With r²SCAN ΔSCF on r²SCAN+rVV10 geometries, we obtain for a surface Ti atom (bonded to 5 O, and to C of the adsorbate; 0.7 Å below the adsorbate-free surface's top heavy atom) beside intact adsorbed pyrrole on bare, unpassivated (101) surface of the anatase polymorph of TiO2 (adsorbate coverage of 0.86 per nm²) (remark: less sure, as electrons probably drifted into a level that the hole pulls down; less sure for a transition metal in a compound) a Ti 2p3/2 BE shift from the substrate signal of -0.14 eV and a Ti 2p3/2 final-state shift vs. the substrate line of 0.05 eV.

With GGA-PBEsol, we obtain for a platinum adatom on molybdenum (211) (remark: the same calculation in r2SCAN+rVV10 missed its lab check on barriers) an Ed (hopping, easiest direction) of 0.398 eV, a hopping diffusion barrier along the second easiest direction of 1.286 eV and an exchange diffusion barrier with a surface atom of 1.452 eV.

Calculations on a Zn atom (bonded to 4 O; 3.38 Å from the defect) (the higher in coupling of 2 such) at an O vacancy holding one H (charge +1; as H on metal; the missing O was bonded to 1 Ga and 2 Zn; nearest metals Ga at 1.8 Å, Zn at 1.9 Å, Zn at 2.4 Å, Zn at 3.3 Å and Zn at 3.4 Å) in amorphous gallium-zinc oxide (1:2 Ga:Zn) with r2SCAN meta-GGA (remark: such values missed their lab check; a learned potential made the glass) yield a ⁶⁷Zn quadrupolar coupling constant C_Q of 32.5 MHz and a quadrupole asymmetry parameter η of 0.74.

With DD-r²SCAN, we obtain for a complex of substitutional arsenic on the nitrogen site and substitutional iron on the gallium site in GaN (lowest-energy structure taken separately for each charge) (remark: not checked against measurements) a transition level ε(0/-1) measured from the VBM of 3.00 eV, a pressure coefficient of the (0/-1) charge transition level with respect to the valence band edge of 8 meV/GPa and a pressure coefficient of the energy separation from the (0/-1) level up to the CBM of 30 meV/GPa.

With RPBE//r²SCAN+rVV10, we obtain for the reaction O-H* + ZnEt2 → O-ZnEt* + C2H6 (first ligand exchange) on OH-terminated 4H-SiC(0001) with one OH per surface Si (in-plane supercell area of 0.98 nm²) (remark: r2SCAN+rVV10 missed its lab check on barriers; on the hexagonally stacked one of this polytype's two terraces) a barrier height ΔE‡ referenced to the adsorbed reactant state of 0.96 eV, a TS energy relative to isolated reactants of 1.32 eV, a reverse barrier height measured from the adsorbed product state of 2.13 eV and an overall activation energy (maximum energy increase from any state to any later state, including desorption) of 1.32 eV.

Calculations on hexagonal wurtzite AlN with 4.17% anion-site As doping (mechanically free, Al48N46As2 cell, homogeneous polarity inversion along the layered hexagonal pathway) with r²SCAN+rVV10 yield a mean displacement of the anion sublattice relative to the cation sublattice of 1.185 angstrom and an effective charge per anion over the polarisation reversal path of -2.94 e.

With LAK on r²SCAN geometries, we obtain for a Ga atom (bonded to 4 O; 3.06 Å from the defect) at interstitial H (charge +1; as a hydroxyl; nearest metals Ga at 2.4 Å, Ga at 2.5 Å, Ga at 2.8 Å, Ga at 3.0 Å and Ga at 3.1 Å) in Ga2O3 in the amorphous state (remark: such values missed their lab check; a learned potential made the glass; includes a lasting rearrangement of the glass) a ⁷¹Ga quadrupole coupling constant (C_Q) of -13.4 MHz.

With optB88-vdW on rev-vdW-DF2 geometries, we obtain for an ordered monolayer of the carboxylic acid C13H23F3O2 (R-COOH → RCOO* + ½ H2, R = 12,12,12-trifluorododecyl) on bare TiN(100) (3.2 molecules per nm², 2 per cell) (remark: not checked against measurements; noisy by about 0.05 eV) a work function of the bare surface of 3.19 eV.

Calculations on the reaction Rh(acac)(cod)* → Rh(cyclo[CH2CH2CHCHCH2CHCHCH])(acac)* + H* on Rh(211) precovered with 11.2 B per nm² (1.78 nm² cell, acac: acetylacetonate, cod: 1,5-cyclooctadiene) with optB88-vdW//rev-vdW-DF2 (remark: the same calculation in rev-vdW-DF2 missed its lab check on clean surfaces' barriers; the surface itself rearranges; the barrier may be far too high, as the path may not begin at the reactant's lowest pose) yield an intrinsic activation energy of the surface step, from the adsorbed reactant of 1.11 eV.

With LAK ΔSCF on r²SCAN geometries, we obtain for an O atom (neighbours Ga at 1.87 Å (which has 5 O), Zn at 1.95 Å (4 O), In at 2.03 Å (5 O); 2.87 Å from the defect) at interstitial H (charge -1; as H on metal; nearest metals Zn at 1.5 Å, Zn at 1.8 Å, Zn at 1.9 Å, Zn at 2.9 Å and Zn at 3.4 Å) in a-InGaZnO (In:Ga:Zn = 2:1:3) (remark: not checked against measurements; a learned potential made the glass; usually not the lowest form at this charge; includes a lasting rearrangement of the glass; without the cell's charged background, about 0.2 eV higher per unit of positive charge) an EB(O 1s) − ⟨EB(O 1s, defect-free film)⟩ of -0.47 eV.

Calculations on S migration by the vacancy mechanism in HfO2 [Pca21] (path: the lowest for long-range travel along one line, on O's site, paired with a vacancy of O, charge 0) with r2SCAN meta-GGA (remark: a rival form or path lies close; energies and stresses disagree on it; not checked against measurements) yield a migration volume ΔVm = ∂Em/∂P of 11.1 Å^3.

Calculations on H2 on F-precovered Ru(0001) (11.8 F/nm²) (in-plane cell area 1.02 nm²) with r²SCAN+rVV10//rev-vdW-DF2 (remark: the same calculation in rev-vdW-DF2 missed its lab check on clean surfaces) yield an adsorbate binding energy (negative = attractive) of -0.05 eV.

With r²SCAN molecular dynamics, we obtain for a recoiling In atom in InP [F-43m] (bonded to 4 P, 144-atom cell at 0 K, kicked along [0.27 -0.77 1], 48° from pointing at a bonded neighbour, on a line that passes 1.0 Å from the In atom 4.0 Å ahead, one trajectory after a recoil of 15.7 eV) a number of surviving In vacancies of 1, a number of surviving P vacancies of 0.00, a number of displaced atoms remaining (interstitial, off-site or antisite) of 1, a number of atoms relocated to another lattice site of their own species of 0.00 and a final PKA distance d_final from its starting site of 5.0 angstrom.

With HSE06 on r²SCAN geometries, we obtain for an O atom (bonded to 2 In and 2 Zn; 3.51 Å from the defect) at an O vacancy with one H 3.0 Å away (charge -1; as H on metal; the missing O was bonded to 1 In, 1 Ga and 1 Zn; the metals nearest to the vacant site are Zn at 1.6 Å, In at 2.0 Å, Ga at 2.5 Å, Zn at 3.1 Å and Zn at 3.5 Å) in amorphous InGaZnO4 (cooled at 270 K/ps) (remark: such values missed their lab check; a learned potential made the glass; it may ionize in a larger cell; metals trap two of the electrons, and in HSE06 such forms are almost never as stable as charge +1; includes a lasting rearrangement of the glass) a C_Q(¹⁷O) of 3.14 MHz.

With HSE06 ΔSCF on r²SCAN geometries, we obtain for an In atom (neighbours O at 2.04, 2.04, 2.05 and 2.12 Å; nearest metal In at 3.21 Å) in In2O3 in the amorphous state (sample 7, generated by quenching, no defect introduced) (remark: not checked against measurements; a learned potential made the glass) an EB(In 3d) − ⟨EB(In 3d, defect-free film)⟩ of 0.37 eV.

Calculations on the etch step (*O)3SiF + CHF3(g) → (*O)2SiF2 + *OCHF2 (CHF3 breaking the Si-O back bond) on amorphous SiO2 with a surface F coverage of 4.1 nm⁻² (Si site with initial bond lengths Si-F 1.56 Å and Si-O 1.61, 1.62, 1.64 Å, breaking the 1.64 Å bond, 1.45 nm² cell) with HSE06-D3(BJ)//r²SCAN+rVV10 with a CCSD(T) cluster correction (remark: not checked against measurements; one patch of a glass that a learned potential made; one site of one small amorphous model; the surface is metastable, as it has a lower form) yield a pre-reaction adsorption energy (negative = favorable) of -0.32 eV and a ΔE (separated reactants → product) of -1.30 eV.

With optB86b-vdW, we obtain for an antiparallel bilayer with MgCl2 over PtS2 in the intermediate stacking half-way from AbC AcB to AbC BaC (anion positions in capital letters, lowest plane first, strained to remove the lattice mismatch) (remark: not checked against measurements) a relative energy ΔE (reference: AbC AcB stacking) of 13.19 meV per unit cell, an interlayer distance between facing atomic planes of 3.180 angstrom and a potential step (top vacuum minus bottom vacuum) of 163.1 mV.

With HSE06 (partly with r²SCAN force constants) + T-matrix and Boltzmann transport, we obtain for an interstitial boron atom in wurtzite BeO [P63mc] (+3 charge state, 1 × 10²⁰ defects per cm³, excluding scattering by free carriers, isotropic average) (remark: the same calculation in r2SCAN missed its lab check on dopants that give free carriers; the defect's scattering is probably a little low) a lattice thermal conductivity suppression (1 − κL/κL,0) at 300 K of 59 % and a 1/κ_defective − 1/κ_pristine at 300 K of 3.8 m K/kW.

With harmonic transition-state theory on rev-vdW-DF2, we obtain for the reaction CH3I* → CH3* + I* on Al-terminated D023-ZrAl3(110) (remark: this method missed its lab check on barriers) a log10 of the forward rate constant in s⁻¹ at 200 °C of 7.7, a log10 of the forward rate constant in s⁻¹ at 300 °C of 8.5, a log10 of the forward rate constant in s⁻¹ at 400 °C of 9.1, a base-10 logarithm of the per-site reverse rate constant in s⁻¹ at 300 °C and unit coverages of -7.8 and a log10 of the reactive sticking coefficient at 300 °C of -2.3.

Calculations on substitutional osmium on the titanium site in tetragonal SrTiO3 (charge +2, spin 1, about C1 symmetry, nucleus: O with 1 Os at 1.93 Å, 1 Ti at 2.06 Å and 2 Sr at 2.74 to 2.77 Å, 1.93 Å from the atom with the most spin) with r²SCAN on HSE06 geometries (remark: some of the distortion may be the host's own) yield a quadrupolar coupling constant χ of oxygen-17 of -4.41 MHz and a site spin magnetisation (Voronoi-cell integration) of 0.167 electrons.

With LAK on r²SCAN geometries, we obtain for an O atom (bonded to 1 In and 3 Zn; 3.31 Å from the defect) at interstitial H (charge +1; as a hydroxyl; nearest metals Zn at 2.2 Å, In at 2.5 Å, In at 2.7 Å, Zn at 2.8 Å and Zn at 2.9 Å) in amorphous indium-zinc oxide (1:2 In:Zn) (remark: such values missed their lab check; a learned potential made the glass) a C_Q(¹⁷O) of -1.56 MHz.

Calculations on the Zn-doped Σ7 (321)[-111] symmetric tilt grain boundary of fcc Ir (solute concentration per unit boundary area: 1.21 nm⁻²) with r2SCAN meta-GGA (remark: this method missed its lab check) yield a solute segregation energy from its most stable site in bulk Ir to the most favourable segregation site (negative for exothermic segregation) of -0.14 eV.

With r2SCAN meta-GGA, we obtain for a Ga atom (bonded to 4 O; 3.62 Å from the defect) at an O vacancy (charge +2; the missing O was bonded to 2 Ga and 1 Zn; nearest metals Zn at 1.7 Å, Ga at 2.2 Å, Ga at 2.6 Å, Ga at 3.1 Å and Zn at 3.1 Å) in amorphous Ga-Zn oxide (Ga:Zn = 2:1) (remark: not checked against measurements; a learned potential made the glass; includes a lasting rearrangement of the glass; without the cell's charged background, about 0.2 eV higher per unit of positive charge; with the core hole its sign may differ) an initial-state Ga 1s core-level shift (CLS) from the mean Ga binding energy in the defect-free film of -0.16 eV and a Ga 1s BE shift (initial state only, same atom, defective minus pristine) of -0.06 eV.

Calculations on tetragonal (P42/nmc) ZrO2 with N on 3.12% of the anion sites and F on 3.12% of the anion sites (stress-free, Zr32O60N2F2 cell) with DFT-LDA (remark: the same calculation in r2SCAN+rVV10 missed its lab check) yield an energy difference from the polar Pca2_1 phase, E − E(Pca2_1) of 17.2 meV per formula unit.

With rev-vdW-DF2, we obtain for the band of the Ge-H stretch of GeH bonded to Ge and two Si (one mode per cell) at the reacting site after the step SiH3CH3(g) → SiH2CH3* + H* (at two bonded surface atoms (bare Ge and bare Ge)) on otherwise H-covered Si(110) (1.3 nm² cell) (remark: the product may have lower forms) a harmonic vibrational frequency of 1960 1/cm.

With r2SCAN meta-GGA, we obtain for vacancy-compensated Er-doped Pca2₁ HfO2, Er on 6.25% of cation sites and vacancies on 1.56% of O sites ((111) epitaxial film, biaxial strain of -2%, alloy modelled by one Hf30Er2O63 SQS, spatially uniform switching by oxygen transit through the metal planes, via Pbcm) (remark: not checked against measurements) a ΔEsw (switching barrier) of 164.2 meV per formula unit, a total energy change on polarization reversal with the dopant configuration frozen of 8.7 meV per formula unit and a switched charge density along c divided by two (Ps) of 67.4 μC/cm2.

With RPBE, we obtain for diffusion of the pair of substitutional As and a vacancy on Si sites along the (112)[1-10] symmetric tilt grain boundary in C11b WSi2 (remark: not checked against measurements) a defect segregation energy with respect to bulk WSi2 (negative = bound) of -1.70 eV.

With DD-r²SCAN, we obtain for a vacancy of Y in cubic Y2O3 [Ia-3] (on the Y site with 6 O neighbours at a mean 2.28 Å, net spin 2 μB at charge +1 and 1 μB at charge 0) (remark: the carrier changes its orbital on the way; the host also self-traps holes; such barriers missed their lab check, and real ones can be far lower) a hole capture barrier from Marcus theory (initial charge state 0) of 0.03 eV.

Calculations on an O atom (bonded to 2 In and 2 Zn; 3.16 Å from the defect) at an O vacancy (charge +2; the missing O was bonded to 2 In and 2 Zn; nearest metals Zn at 2.1 Å, In at 2.2 Å, In at 2.6 Å, Zn at 2.8 Å and Zn at 3.1 Å) in a-InGaZnO (In:Ga:Zn = 5:1:6) with HSE06 on r²SCAN geometries (remark: such values missed their lab check; a learned potential made the glass) yield a C_Q(¹⁷O) of -3.85 MHz.

Calculations on the protonolysis reaction GeCl2I2(g) + HI(g) → GeClI3(g) + HCl(g) with CCSD(T)//ωB97X-D3(BJ) (remark: the same calculation in ωB97M-V missed its lab check on activation energies; its basis overbinds saddles with such heavy atoms, so the barrier is probably too low) yield a ΔH‡(298 K) relative to separated reactants on the singlet surface of 138.0 kJ mol⁻¹.

With r²SCAN+rVV10 on r²SCAN geometries, we obtain for cleavage on the (111) plane of BAs [F-43m] (cut between atomic planes 2.07 Å apart, with B outermost on one side and As on the other) (remark: not checked against measurements; may depend on the slab's thickness) a relaxed cleavage energy (sum over both faces, 1×1 cell) of 4.41 J m-2 and an unrelaxed cleavage energy (total for both faces) of 4.84 J m-2.

Calculations on In2O3 (Ia-3) with Sb on 1.56% of the In sites (4.8×10²⁰ cm⁻³) (periodic array of neutral dopants, site beside 6 O, at the undoped r2SCAN lattice, no spin-orbit coupling) with r2SCAN meta-GGA (remark: the same calculation in HSE06 missed its lab check) yield a computed Eg(charged) − Eg(neutral) for the undoped host with as many extra electrons in jellium of -0.020 eV, an optical band gap widening (undoped host, same electron concentration, jellium background) of 1.206 eV, a conductivity effective mass of the undoped host with an equal electron concentration in jellium of 0.388 m_e and a bare plasma energy of the jellium-doped host at the same electron density of 1.84 eV.